Compound & Space group & System & Method & Remark & Result \\
\hline
NiAl₂ & P3̄m1 & - & DFT-PBEsol & - & electronic density of states near the Fermi level (within about 0.2 eV) 0.415 states/eV per atom \\
ilmenite-type MnNiO₃ & R3̄ & (0001)-oriented surface, 13.7-Å-thick slab & DFT-PBEsol & not the ground state; doubtful & highest spin moment of any atom 2.842 Bohr magnetons \\